Q: What does harmonic transition-state theory on r2SCAN+rVV10//rev-vdW-DF2 give for the elementary step cyclo[C(CHC)CCHCHCH]* + O* -> cyclo[C(CHC)CCCHCH]* + OH* on the Rh(211) surface (remark: the same calculation in rev-vdW-DF2 missed its lab check on barriers; the slab's lower magnetic state isn't used)?
A: The log10 of the forward rate constant in site⁻¹ s⁻¹ at 200 °C and unit coverages is -2.1, the log10 of the forward rate constant in site⁻¹ s⁻¹ at 300 °C and unit coverages is 0.5, the log10 of the forward rate constant in site⁻¹ s⁻¹ at 400 °C and unit coverages is 2.3 and the 300 °C reverse rate constant per site at unit coverages, log10(k/s⁻¹) is -0.1.